DFT results

tetragonal PdPt₄Ru [P4/mmm], (110) face, 5.8 Å thick layer by r²SCAN => work function Φ 5.4 eV